Compound, Case, Theory, Remark, Result
α-cristobalite SiO2(101) with Si–H at a density of 4.9 nm⁻², "one impact of a neutral 25 eV Ar atom, polar angle 0°, aim 0.1 Å from highest Si, trajectory clearing H at 1.3 Å above the top by 0.68 Å and Si at the top by 0.10 Å, T_slab = 0 K, depth origin at the host's highest atom, positive downward", r2SCAN molecular dynamics, "one trajectory, not a mean", distance from the projectile to the nearest atom at 51.2 fs 2.22 Å; distance from the projectile to the nearest atom at 78.4 fs 3.13 Å; distance from the projectile to the nearest atom at 103.8 fs 3.74 Å
Si(100)-2×1 fully covered by F-Si-Si-F dimers, "one impact of a neutral 5 eV F atom, normal incidence, b = 1.31 Å and 0.63 Å to Si atoms at 2.5 Å and 3.9 Å below the top respectively, Ts = 0 K, depth counted from the highest atom of the host, positive below", r2SCAN molecular dynamics, "one trajectory, not a mean", distance from the projectile to the nearest atom at 1.2 fs 2.86 Å; distance from the projectile to the nearest atom at 9.9 fs 2.48 Å; distance from the projectile to the nearest atom at 18.5 fs 2.21 Å; distance from the projectile to the nearest atom at 27 fs 2.13 Å; distance from the projectile to the nearest atom at 35.4 fs 2.29 Å; distance from the projectile to the nearest atom at 43.3 fs 2.63 Å
bare W(110) slab, "one impact of a neutral 50 eV Ar atom, 30° off-normal incidence, trajectory 0.55 Å from an outermost W and 0.63 Å from W 2.1 Å beneath the top, 0 K substrate, depths referenced to the uppermost host atom, positive downward, negative above it", r2SCAN molecular dynamics, "one trajectory, not a mean", distance from the projectile to the nearest atom at 24.4 fs 1.38 Å; distance from the projectile to the nearest atom at 30.1 fs 1.83 Å; distance from the projectile to the nearest atom at 41.4 fs 2.57 Å; distance from the projectile to the nearest atom at 52.2 fs 3.21 Å; distance from the projectile to the nearest atom at 57.7 fs 3.66 Å; distance from the projectile to the nearest atom at 68.5 fs 4.63 Å
rearranged NH2/NH-functionalized a-Si3N4 surface, "one impact of a neutral 25 eV Ne atom, incident normal to the surface, aimed at a point 0.1 Å from the highest Si atom, on a line 0.60 Å from H 0.7 Å above the top and 0.66 Å from N at the top, slab at 0 K, depths below the host's highest atom, with negative values above it", r2SCAN molecular dynamics, "one trajectory, not a mean; a learned potential made the glass", distance from the projectile to the nearest atom at 27.4 fs 2.10 Å; distance from the projectile to the nearest atom at 36.4 fs 1.76 Å; distance from the projectile to the nearest atom at 48.4 fs 2.07 Å; distance from the projectile to the nearest atom at 59.7 fs 2.21 Å; distance from the projectile to the nearest atom at 70.5 fs 1.83 Å; distance from the projectile to the nearest atom at 80.2 fs 2.59 Å